Calculated properties

1. MgY$_{6}$La$_{2}$ (Pnnm): r2SCAN shortest Y–Mg bond length 3.33 Å, shortest La–Y bond length 3.37 Å